Calculated properties

gaseous Fe(PF3)3 was studied in ωB97M-V//PBE0-D3(BJ), where its ground-state multiplicity equals 3.
The reaction Co* + 2 Cl* + 2 H(Me2amd)(g) → Co vacancy + Co(Me2amd)2(g) + 2 HCl(g) (Me2amd = N,N'-dimethylacetamidinate) at a top Co atom (originally bonded to 5 Cl) on CoCl2 (10-14) (1.49 nm^2 surface supercell) was studied in rev-vdW-DF2//r²SCAN+rVV10 (remark: r2SCAN+rVV10 missed its lab check on which materials etch; another spin state is close in energy; its electronic state is in doubt), where its energy of the overall reaction per atom removed equals 2.20 eV.
Within r²SCAN+rVV10, pyridine adsorbed on hydroxylated wurtzite ZnO(10-10), with 3.0 terminal OH, 3.0 bridging OH and 3.0 H2O per nm² (undissociated, 0.75 molecules/nm²) is found to have an adsorbate charge state from Bader charge analysis (net charge, electron gain negative) of 0.04 e and an E_vac(after adsorption) − E_vac(before adsorption) of -0.40 eV.
Within r²SCAN+rVV10, monoclinic (P21/c) Hf0.5Zr0.5O2 with Y on 6.25% of the cation sites and compensating vacancies on 1.56% of the O sites (clamped to the polar phase's (001) plane at +1% biaxial strain, in its own lowest orientation, one quasi-random Hf15Zr15Y2O63 cell) (remark: not checked against measurements) is found to have a ΔE relative to the polar Pca2_1 film of -25.6 meV per formula unit.
Within LAK on r²SCAN geometries, an O atom (neighbours Zn at 1.95 Å (which has 5 O), In at 2.05 Å (5 O), In at 2.05 Å (5 O); 2.61 Å from the defect) at an O vacancy holding one H (charge +1; as H on metal; the missing O was bonded to 3 In; nearest metals In at 2.0 Å, In at 2.3 Å, In at 2.5 Å, Zn at 3.6 Å and In at 3.7 Å) in amorphous indium gallium zinc oxide with an atomic ratio of In:Ga:Zn = 3:1:2 (remark: such values missed their lab check; a learned potential made the glass) is found to have a C_Q(¹⁷O) of 3.87 MHz and an asymmetry ηQ of the quadrupole coupling tensor of 0.14.
the product complex of the gas-phase silylation Ir(MeCp)(chd) + SiH4 → Ir(SiH3)(chd) + MeCpH (singlet; MeCpH: 1-methylcyclopentadiene, chd: 1,3-cyclohexadiene) was studied in ωB97M-V//ωB97X-D3(BJ) (remark: not checked against measurements), where its ΔH(298 K) relative to separated reactants equals -23.6 kJ/mol.
Within r²SCAN+rVV10, wurtzite Ga0.75Sc0.25N alloyed with In at 16.7% of the cation sites (zero stress, one Ga28Sc12In8N48 SQS supercell, coherent switching path through the planar layered-hexagonal structure) is found to have a mean anion travel with respect to the cation sublattice of 1.238 Å and a path-averaged Z* per anion of -2.99 e.
the gas-phase silylation Ga(CH3)3 + SiHCl3 → Ga(SiCl3)(CH3)2 + CH4 was studied in ωB97M-V//ωB97X-D3(BJ) (remark: not checked against measurements), where its ΔrH(298 K) equals -35.3 kJ/mol, its Gibbs free energy of reaction at 100 °C and 1 bar equals -30.7 kJ/mol, its Gibbs free energy of reaction at 200 °C and 1 bar equals -28.6 kJ/mol, its Gibbs free energy of reaction at 300 °C and 1 bar equals -26.3 kJ/mol and its Gibbs free energy of reaction at 400 °C and 1 bar equals -23.8 kJ/mol.
Within ωB97M-V//ωB97X-D3(BJ), gaseous CF2CFCFCF (remark: not checked against measurements) is found to have an adiabatic ionization energy (rearranged cation) of 6.97 eV.
Within PBE0-D3(BJ)//ωB97X-D3(BJ), the gas-phase ion-pair formation e⁻ + Pt(acac) → Pt⁺ + acac⁻ + e⁻ (acac: acetylacetonato) (remark: not checked against measurements; includes a large, rough spin-orbit shift) is found to have a thermochemical reaction threshold ΔE(0 K) of 9.15 eV.
Within r²SCAN+rVV10, SiMe3Cl adsorbed on amorphous HfO2 with 6.7 OH per nm² (coverage 0.84 per nm², intact) (remark: not checked against measurements; one small patch, and a learned potential made the glass) is found to have a binding energy to the surface (negative if bound) of -0.86 eV.
an isolated Y⁰–Ag⁰ atom pair (lowest-energy spin-unrestricted solution found) was studied in scalar-relativistic PBE0 (remark: unlike r2SCAN's), where its twice the total spin projection (2S_z) at 0.5 Å equals 2.